First-principles data

With r²SCAN+rVV10 with HSE06 band edges, we obtain for IrO2 (100) [P4_2/mnm] deposited on ZrGeTe4 (010) [Cmc2_1] (remark: this method failed a lab check: a barrier's change between two metals on one substrate) an n-type Schottky barrier height of 0.571 eV and a p-type Schottky barrier height of 0.0669 eV.